First-principles data

With BEEF-vdW, we obtain for YB2C2 in I4/mcm a N(E) within ~0.4 eV of E_F of 0.179 states/eV per atom.
Calculations on a neutral Ba self-interstitial in Ba5Ge2Bi in I4/mcm (32 atoms per supercell) with r2SCAN yield a max. displacement of host atoms of 0.680 Å.
Calculations on a neutral N vacancy (site 2 of 2) in Ti8CN4 in R-3m (26-atom cell) with rMS-RPBEl yield a N(E) within ~0.4 eV of E_F of 0.593 states/eV per atom.
With PET-OMat-S+D3(BJ) (machine-learned potential), we obtain for a neutral Zn vacancy (site 3 of 7) in MgZn7O8 in Cm (32-atom cell, from the pure elements) a formation energy of 5.54 eV.
With HISS+SOC, we obtain for the (001) facet of WCr in Imma (12.8-Å-thick slab) (remark: doubtful: it includes the strain energy of another functional's geometry) a surface energy per unit area of 3.88 J/m2.
Calculations on Fe2PtCo4Ni2 in C2/m with PBEsol yield an E_form of -0.02 eV atom⁻¹.
With HSE06, we obtain for a neutral O-site vacancy in Na2SO3 in P-3 (relative to the pure elements, supercell of 36 atoms) (remark: doubtful: it includes the strain energy of another functional's geometry) a formation energy of 3.91 eV.
Calculations on the (010) facet of Ta5Pd in Cmmm (20.2-Å-thick slab) with r2SCAN yield a N(E) within ~0.2 eV of E_F of 0.972 states/eV per atom.